First-principles data

ZrCrSi4C6 (Pmm2), -3% uniaxial strain along [001] / r2SCAN / density of electronic states g(E) within roughly 0.4 eV on either side of the Fermi level: 0.136 states/eV per atom / degree of spin polarisation around EF: 58.20 % / highest spin moment of any atom: 2.098 μ_B / elastic strain energy: 8.047 meV/atom / longitudinal stress in uniaxial tension (+) or compression (−): -7.245 GPa
FePd2Zn (I4/mmm), spins 90° spiral / HSE06 / density of electronic states g(E) within roughly 0.4 eV on either side of the Fermi level: 0.236 states/eV per atom / highest spin moment of any atom: 3.487 μ_B / ΔE vs. the FM-start solution: 82.05 meV per Fe atom
Sn2As2Se5 (P-3m1), P-3m1 order with 0% unlike pairs / MGGAC / density of electronic states g(E) within roughly 0.4 eV on either side of the Fermi level: 0.374 states/eV per atom
C18H8N4Se2 (C2/m), at 1 GPa / vdW-DF2 / density of electronic states g(E) within roughly 0.4 eV on either side of the Fermi level: 0.178 states/eV per atom